crystal; space group; system; theory; total magnetic moment per atom [Bohr magnetons per atom]
cubic Ti3Sn; Pm-3m, no. 221; at the lattice parameters of Sc3Sn; LDA (VWN); 0.00